Simulation summary

N<sub>2</sub>O(ads) → N<sub>2</sub>(ads) + O(ads) on Rh(111) at an O precoverage of 9.9 nm⁻², supercell area of 1.01 nm²
functional: rev-vdW-DF2
remark: this method missed its lab check on clean surfaces' barriers; the layer rearranges into a higher form than its reference, and a lower one may exist; the barrier may be far too high, as the path may not begin at the reactant's lowest pose; the search may have missed a lower arrangement of the layer
reverse activation barrier from the separately adsorbed products: 2.28 eV

Co(CO)4 adsorbed on Al/Co-terminated CoAl(110) precovered with 17.6 Co per nm², 0.91 nm² cell
functional: RPBE//rev-vdW-DF2
remark: the same calculation in rev-vdW-DF2 missed its lab check on clean surfaces; may include the slab's own magnetism; an adsorbed state may be short-lived; it may split as it lands
adsorption energy (negative if bound): -2.06 eV

the gas-phase protolysis SnCl4 + HBr → SnBrCl3 + HCl
functional: ωB97M-V//ωB97X-D3(BJ)
remark: this method missed its lab check on activation energies
activation enthalpy at 298 K (from separated reactants, singlet path): 72.7 kJ/mol

CrF<sub>3</sub>(01-12) surface at its five-coordinated site, reaction Cr* + 3 F* + 2 CH4(g) → Cr vacancy + CrF(CH3)2(g) + 2 HF(g) at a top Cr atom (originally bonded to 5 F), 1.27 nm² supercell
functional: HSE06-D3(BJ)//r²SCAN+rVV10
remark: r2SCAN+rVV10 missed its lab check on which materials etch; includes a rearrangement of the surface
overall reaction energy per atom removed: 8.89 eV

CuAu-type InGaAs<sub>2</sub>, Pd<sub>Ga</sub>, overall spin moment 0 μB when the defect charge is +1, 1 μB when it is 0
functional: HSE06 + one-dimensional multiphonon theory
remark: such values missed their lab check badly, and real capture can be far faster
direct multiphonon capture cross-section at 300 K (hole capture at charge 0): 2.2e-14 cm²
direct multiphonon capture cross-section at 150 K (hole capture at charge 0): 4e-14 cm²
direct multiphonon capture cross-section at 450 K (hole capture at charge 0): 1.6e-14 cm²
direct multiphonon capture coefficient at 300 K (hole capture at charge 0): 3.9e-07 cm³/s
activation energy of the capture cross-section near 300 K (hole capture at charge 0): -0.02 eV

InP (space group F-43m), ordered alloy with bismuth at a site fraction x = 1/8 on the phosphorus sublattice, F-43m In<sub>8</sub>P<sub>7</sub>Bi cell, zero net charge, [111] tensile loading, transverse and shear stresses relaxed
functional: HSE06 on r²SCAN geometries
remark: on a coarse k-mesh that may miss the band edges
band gap (from the highest filled to the lowest empty level, so zero if the guest adds carriers, at r2SCAN's highest stress): 0.00 eV

beta-Ga2O3 (space group C2/m), Ca on Ga's site next to a vacancy of O, on the Ga site with 4 O neighbours at a mean 1.84 Å and the O site with 3 Ga neighbours at a mean 1.91 Å, net spin 1 μB at charge +2 and 0 μB at charge +1, in a metastable form at charge +1
functional: HSE06 + one-dimensional multiphonon theory
remark: other routes probably dominate; such values missed their lab check badly, and real capture can be far faster
direct multiphonon capture cross-section at 300 K (electron capture at charge +2): 2.4e-24 cm²
direct multiphonon capture cross-section at 450 K (electron capture at charge +2): 1.1e-22 cm²
direct multiphonon capture coefficient at 300 K (electron capture at charge +2): 5.4e-17 cm³/s
activation energy of the capture cross-section near 300 K (electron capture at charge +2): 0.22 eV

monoclinic HfO<sub>2</sub> (space group P2<sub>1</sub>/c), (Ba<sub>Hf</sub>–S<sub>O</sub>) defect complex, minimum-energy configuration at every charge state
functional: hybrid DFT (HSE06)
remark: not checked against measurements
relaxation volume (charge +2, Fermi level at the valence band top): 20.1 Å³
relaxation volume (charge +2, Fermi level at the conduction band bottom): 20.3 Å³
slope of the formation energy with tensile biaxial strain in the (001) plane (charge +2, Fermi level at the valence band top): -431 meV/%
slope of the formation energy with tensile strain under uniaxial stress along [100] (charge +2, Fermi level at the valence band top): -115 meV/%

NH<sub>3</sub>-assisted SiH(OH)<sub>2</sub>-NHSiH<sub>3</sub> + H2O reaction (aqueous Si–N cleavage, silicon nitride cluster model), 3 additional explicit water molecules, 1 M etchant, associative mechanism
functional: ωB97M-V/C-PCM//B3LYP-D4
remark: this method missed its lab check; the change with temperature is unreliable; ωB97M-V's Si-N barriers are far below those from measured etch rates
log10 of the Eyring rate per bond in s⁻¹ (80 °C, 1 mol/L of etchant): 2.1

clean Ge(100)-p(2×2) (buckled dimers) + 1.6 HCl/nm², recoil ejection of H from the surface, H atom 0.51 Å below the topmost atom, with 1 H-Ge bond to the surface, recoil along the outward surface normal, 1.28 nm² cell, 0 K
functional: r²SCAN molecular dynamics
remark: this method missed its lab check on differences between elements' cohesive energies; from the kinematics of one elastic head-on hit from behind, so not a sputtering threshold
minimum He ion energy to give the threshold recoil: 4.99 eV
minimum Ne ion energy to give the threshold recoil: 17.7 eV
minimum Ar ion energy to give the threshold recoil: 33.4 eV
minimum Kr ion energy to give the threshold recoil: 68.3 eV
minimum Xe ion energy to give the threshold recoil: 106 eV
minimum electron energy to give the threshold recoil: 1.47 keV

cleavage of one I atom from adsorbed SiBrI to form SiBr* and I* on the Sc/Si termination of ScSi(010) (axes chosen so that c < a < b)
functional: harmonic transition-state theory on optB88-vdW//rev-vdW-DF2
remark: the same calculation in rev-vdW-DF2 missed its lab check on barriers; an adsorbate has partly split; no saddle was found on the path; further bonds break past the saddle
log10 of the backward rate constant in s⁻¹ (300 °C, per site at unit coverages): -2.8

Si<sub>3</sub>H<sub>8</sub>* → SiH<sub>3</sub>SiHSiH<sub>3</sub>* + H* on CsCl-type RuSi(110), Ru/Si termination, 3.1 PF<sub>3</sub> per nm² precoverage, supercell area of 0.97 nm²
functional: optB88-vdW//rev-vdW-DF2
remark: the same calculation in rev-vdW-DF2 missed its lab check on clean surfaces' barriers; an adsorbate has partly split; an adsorbed state may be short-lived
reverse activation barrier from the separately adsorbed products: 0.84 eV

MgZnO2 (Pmc21) with Mo on 3.12% of the Zn sites (6.6×10²⁰ cm⁻³), ordered alloy, periodic array of neutral dopants, at the undoped r2SCAN lattice, site symmetry 1, no spin-orbit coupling
functional: DFT (r2SCAN)
remark: not checked against measurements; another form is close in energy, and other methods may prefer it; one dopant per cell can't show mixed charge states
number of free electrons per dopant: 1

amorphous indium-zinc oxide (1:3 In:Zn), O atom (bonded to 4 Zn at 1.93 to 2.07 Å) (the lower in coupling of 2 such), defect-free, melt-quenched sample 5
functional: DFT (r2SCAN)
remark: such values missed their lab check; a learned potential made the glass
quadrupole coupling C_Q of ¹⁷O: -1.75 MHz
field-gradient asymmetry η: 0.59

amorphous indium-gallium oxide (2:1 In:Ga), Ga atom (neighbours O at 1.81, 1.84 and 1.90 Å; H at 1.66 Å; nearest metal In at 3.06 Å; 1.66 Å from the defect) at an O vacancy holding two H (charge +2; as one H on metal and a hydroxyl; the missing O was bonded to 2 In and 2 Ga; nearest metals Ga at 1.9 Å, In at 2.2 Å, In at 2.3 Å, Ga at 3.3 Å and Ga at 3.5 Å)
functional: DFT (r2SCAN)
remark: not checked against measurements; a learned potential made the glass; without the cell's charged background, about 0.2 eV higher per unit of positive charge; with the core hole its sign may differ
initial-state Ga 1s binding-energy shift (relative to its element's mean in the defect-free film): 0.42 eV
initial-state Ga 1s binding-energy shift (relative to the same atom without the defect): 0.47 eV

amorphous indium-gallium oxide (1:1 In:Ga), O atom (neighbours Ga at 1.88 Å (which has 4 O), Ga at 1.95 Å (5 O), In at 2.09 Å (5 O)), defect-free, melt-quenched sample 5
functional: HSE06 ΔSCF on r²SCAN geometries
remark: not checked against measurements; a learned potential made the glass
core-level O 1s binding-energy shift (relative to its element's mean in the defect-free film): 0.59 eV

bond-breaking step that turns adsorbed CH<sub>3</sub>N(CH<sub>3</sub>)CHCH into adsorbed CH<sub>3</sub>N(CH<sub>2</sub>)CHCH plus hydrogen adatom on Co/Si-terminated CoSi<sub>2</sub>(110)
functional: r²SCAN+rVV10//rev-vdW-DF2
remark: the same calculation in rev-vdW-DF2 missed its lab check
activation barrier from the adsorbed reactant: 0.94 eV

bare La<sub>2</sub>O<sub>3</sub>(0001) in its hexagonal polymorph, ordered monolayer of the sulfonic acid C4H10O3S (R-SO3H → RSO3* + H*, R = butyl, H* on a surface anion), grafting density 2.99 molecules/nm², 2 per simulation cell
functional: rev-vdW-DF2
remark: this kind of calculation missed its lab check; such tilts were far too large; includes a rearrangement of the surface
mean tilt of the tails from the surface normal: 78.5 degrees

gas-phase ion-pair formation e⁻ + MnEt(CO)4 → MnEt(CO)3⁻ + CO⁺ + e⁻
functional: ωB97M-V//ωB97X-D3(BJ)
remark: not checked against measurements; the double hybrid and the other functionals disagree
thermochemical threshold energy at 0 K: 14.22 eV

amorphous oxide with a metal composition of In:Ga:Zn = 1:4:1, Ga atom (bonded to 6 O; 2.81 Å from the defect) at interstitial H (charge -1; as a hydroxyl; nearest metals Ga at 2.3 Å, Ga at 2.4 Å, Ga at 2.6 Å, Ga at 2.7 Å and Ga at 2.8 Å)
functional: DFT (r2SCAN)
remark: not checked against measurements; a learned potential made the glass; metals trap two of the electrons, and in HSE06 such forms are almost never as stable as charge +1; includes a lasting rearrangement of the glass; without the cell's charged background, about 0.2 eV higher per unit of positive charge; with the core hole its sign may differ
initial-state Ga 1s binding-energy shift (relative to its element's mean in the defect-free film): -0.24 eV
initial-state Ga 1s binding-energy shift (relative to the same atom without the defect): 0.31 eV

rock-salt CaO with 2 Ba for Ca in 16 formula units, one quasi-random cell, stress-free, space group Fmmm, pseudocubic axes a ≤ b ≤ c, single domain at 0 K and fixed strain
functional: r²SCAN+rVV10 with PBEsol's Born charges and ε∞
remark: this method missed its lab check
lowest principal static permittivity: 19.2
middle principal static permittivity: 21.9
highest principal static permittivity: 23.0

reaction Mo((CH3)3CN)2(N(CH3)2)2* + O* → Mo(CH3C(CH2)(CH3)N)((CH3)3CN)(N(CH3)2)2* + OH* on Mo(321) precovered with 7.8 O per nm², supercell area of 1.67 nm²
functional: harmonic transition-state theory on RPBE//rev-vdW-DF2
remark: the layer rearranges into a higher form than its reference, and a lower one may exist; it may split as it lands; may be too fast, as any rise to the separated fragments isn't counted
log10 of the forward rate constant in s⁻¹ (200 °C, per site at unit coverages): -4.0
log10 of the forward rate constant in s⁻¹ (300 °C, per site at unit coverages): -1.2
log10 of the forward rate constant in s⁻¹ (400 °C, per site at unit coverages): 0.8

product complex (PC) of the gas-phase silylation reaction Sc(N(CH<sub>3</sub>)<sub>2</sub>)3 + Si<sub>2</sub>H<sub>6</sub> → Sc(N(CH<sub>3</sub>)<sub>2</sub>)2(SiH<sub>3</sub>) + SiH<sub>3</sub>N(CH<sub>3</sub>)<sub>2</sub>, singlet state
functional: ωB97M-V//ωB97X-D3(BJ)
remark: not checked against measurements
enthalpy at 298 K relative to the separated reactants: -84.6 kJ/mol

missing O atom with 2 H atoms added, near the boundary of amorphous HfO<sub>2</sub> on amorphous SiO<sub>2</sub>, within non-crystalline HfO<sub>2</sub>, 2.0 Å from interface no. 1
functional: TASK
remark: one site in one model; the same calculation in HSE06 missed its lab check
transition level above valence band of amorphous HfO2 (+2/0): 3.21 eV

amorphous Ga-Zn oxide (Ga:Zn = 1:1), Zn atom (bonded to 4 O; 3.60 Å from the defect) at an O vacancy (charge 0; the missing O was bonded to 2 Ga and 1 Zn; nearest metals Ga at 1.5 Å, Ga at 1.7 Å, Ga at 3.5 Å, Ga at 3.6 Å and Zn at 3.6 Å)
functional: DFT (r2SCAN)
remark: such values missed their lab check; a learned potential made the glass; includes a lasting rearrangement of the glass; the sign means little, as η is near 1
quadrupole coupling C_Q of ⁶⁷Zn: -14.8 MHz
field-gradient asymmetry η: 0.93

reaction Zr(CH3O)* → Zr* + CH3O* on Si-terminated ZrSi2(021) (axes c < a < b)
functional: optB88-vdW//rev-vdW-DF2
remark: the same calculation in rev-vdW-DF2 missed its lab check; a much lower path may exist
activation barrier from the adsorbed reactant: 1.70 eV

anatase TiO<sub>2</sub> (space group I4<sub>1</sub>/amd), Bi<sub>Ti</sub>, charge 0, spin 1/2, about D2d symmetry, nucleus: O with 2 Ti at 1.89 to 1.96 Å and 1 Bi at 2.11 Å, 2.11 Å from the atom with the most spin, mean of 4 alike
functional: DD-PBE0 on HSE06 geometries
remark: this charge is never the stable one
isotropic ¹⁷O hyperfine coupling a: -55.8 MHz
axial ¹⁷O hyperfine coupling b (A∥ = a + 2b): -12.8 MHz
quadrupole coupling eQVzz/h of ¹⁷O: -3.47 MHz
net spin on the atom (in its Voronoi cell): 0.079 electrons

Dy2O3 (space group Ia-3), Ce on Dy's site, on the 8a site with 6 O neighbours at a mean 2.28 Å, with the pure elements as reservoirs
functional: hybrid DFT (HSE06)
remark: a hybrid suits this metal reservoir poorly; the guest's 4f shell is frozen; not checked against measurements
formation energy with Fermi level in mid gap: -0.81 eV
most stable charge with Fermi level in mid gap: 1 e
formation energy with Fermi level at valence band top (charge +1): -3.54 eV
formation energy with Fermi level at valence band top (charge 0): -0.34 eV
formation energy with Fermi level at valence band top (charge -1): 5.03 eV

ZnF2(101), reaction Zn(acac)* + F* + Hacac(g) → Zn(acac)2* + HF(g) at a top Zn atom (originally bonded to 5 F), 1.32 nm² cell
functional: RPBE//r²SCAN+rVV10
remark: not checked against measurements; a state may be metastable
reaction energy of the ligand's uptake: 1.06 eV

Ru (space group P6<sub>3</sub>/mmc), interstitial-interstitial B–H complex, 3.49 Å pair in a 96-site cell, first shells of 6 Ru for B and 6 Ru for H, 1 host atom common to both
functional: RPBE on rescaled r²SCAN geometries
remark: not checked against measurements
binding energy (positive if they attract): -0.028 eV

vacant O site with S introduced at the defect near the boundary between HfO<sub>2</sub> and (001)-oriented Si, 0.3 Å deep in a-HfO<sub>2</sub> from interface 1 (top (001) surface of Si)
functional: DFT (r2SCAN)
remark: one site in one model; a metastable level in HSE06; includes a wider rearrangement of the stack; the same calculation in HSE06 missed its lab check
transition level above valence band of Si (+2/+1): 0.74 eV

wurtzite AlN, (Zn<sub>Al</sub>–Zn<sub>Al</sub>) defect complex, charge 0, spin 1, about Cs symmetry, nucleus: N with 2 Al at 1.86 to 1.87 Å and 2 Zn at 1.98 to 2.20 Å, with the most spin
functional: hybrid DFT (HSE06)
remark: sensitive to the k-mesh
isotropic ¹⁴N hyperfine coupling a: 9.61 MHz
axial ¹⁴N hyperfine coupling b (A∥ = a + 2b): 15.4 MHz
quadrupole coupling eQVzz/h of ¹⁴N: 5.61 MHz
field-gradient asymmetry η: 0.15
net spin on the atom (in its Voronoi cell): 0.671 electrons
net s spin on the atom (in its PAW sphere): 0.016 electrons